Calculated properties

Compound; Space group; Case; Theory; Remark; Enthalpy of formation [eV per atom]
WSnS2Te2; Cm, monoclinic; -; DFT (LDA); doubtful: it includes the strain energy of another functional's geometry; -0.18
IrGaO4; I4_1md, tetragonal; -; TM; doubtful: it includes the strain energy of another functional's geometry; -1.24
TaRuCoGa; F-43m, cubic; -; DFT-PBEsol; -; -0.39
Ta3Pt; Pm-3n; -; DFT-HSE06; doubtful: it includes the strain energy of another functional's geometry; -0.51
SrGeF6; Fm-3m; -; r2SCAN+rVV10; -; -3.32
RhAl3S6; R-3; -; mBEEF; doubtful: it includes the strain energy of another functional's geometry; -0.97
NiPS; P2_1/c, monoclinic; -; SOGGA; doubtful: it includes the strain energy of another functional's geometry; -0.45
Cs2CuMnI2Cl4; Fmmm, orthorhombic; -; TM; doubtful: it includes the strain energy of another functional's geometry; -1.30
Y2Pt4InAl; P-3m1; -; DFT-HSE06; doubtful: it includes the strain energy of another functional's geometry; -1.22
TiNbCN; I4_1md, tetragonal; -; r2SCAN+SOC; doubtful: it includes the strain energy of another functional's geometry; -1.26
FeNb2S6; C2/m, monoclinic; -; r2SCAN+rVV10; -; -1.01
Hf3TiBi4; Pmmn, orthorhombic; free-standing 2D crystal, layer number N = 1; HSE06+D3(BJ); doubtful: it includes the strain energy of another functional's geometry; -0.01
Pd5SnSe2; I4/mmm, tetragonal; -; DFT-r2SCAN; doubtful: it includes the strain energy of another functional's geometry; -0.42
Pb2CdSe2Te; P-3m1, trigonal; -; DFT-HSE06; -; -0.53
SnAgAuInBi; P3m1; -; r2SCAN+D3(BJ)-ATM; -; 0.11
Pd5Sn; C2/m, monoclinic; -; DFT-PBEsol; -; -0.37
CaScHf2N4; Imma; -; MS0; doubtful: it includes the strain energy of another functional's geometry; -1.79
Ga6PSb3As2; C2, monoclinic; -; PET-OMat-S (machine-learned potential); -; -0.21
HfZrIr6B; F-43m, cubic; -; DFT (LDA); doubtful: it includes the strain energy of another functional's geometry; -0.88
AgAlSTe; Cc; -; vdW-DF-cx; doubtful: it includes the strain energy of another functional's geometry; -0.52
SrCaMg2Hg4Al4; C2/m, monoclinic; -; MS0; doubtful: it includes the strain energy of another functional's geometry; -0.38
Pb5Se2Te3; I4/mmm, tetragonal; -; PET-OMat-S (machine-learned potential); -; -0.46
Ag2SiSSe2; Cmc2_1, orthorhombic; -; DFT-PBEsol; -; -0.27
FePd2Zn; P4/mmm, tetragonal; -; DFT-PBEsol; -; -0.29